## Si_Rh defect 0.2 Å beneath the Al/Rh-terminated (110) surface of RhAl
rev-vdW-DF2 results
Si z-coordinate relative to the top atoms of the clean slab (positive towards vacuum): -0.07 Å
distance of Si from the ideal lattice position: 0.12 Å
shortest Si–Rh distance: 2.65 Å
shortest Si–Al distance: 2.71 Å
QTAIM charge of Si: -0.58 e
maximum host-atom displacement: 0.34 Å

## silicon replacing one nickel atom 4.0 Å beneath the NiSi(111) surface terminated by nickel and silicon, axes b < a < c
rev-vdW-DF2 results
Si z-coordinate relative to the top atoms of the clean slab (positive towards vacuum): -3.95 Å
distance of Si from the ideal lattice position: 0.08 Å
nearest Si–Si distance for the Si atom: 2.41 Å
shortest Si–Ni distance: 2.53 Å
QTAIM charge of Si: 0.12 e
maximum host-atom displacement: 0.21 Å

## substitutional Si atom in the top layer of W(100)
rev-vdW-DF2 results
Si z-coordinate relative to the top atoms of the clean slab (positive towards vacuum): -0.12 Å
distance of Si from the ideal lattice position: 0.22 Å
shortest Si–W distance: 2.61 Å
QTAIM charge of Si: -0.39 e
maximum host-atom displacement: 0.28 Å

## Si substituting for one Al atom at a depth of 2.3 Å in Al-terminated θ-CuAl₂(001)
rev-vdW-DF2 results
Si z-coordinate relative to the top atoms of the clean slab (positive towards vacuum): -2.26 Å
distance of Si from the ideal lattice position: 0.05 Å
shortest Si–Cu distance: 2.53 Å
shortest Si–Al distance: 2.61 Å
QTAIM charge of Si: -0.66 e
maximum host-atom displacement: 0.13 Å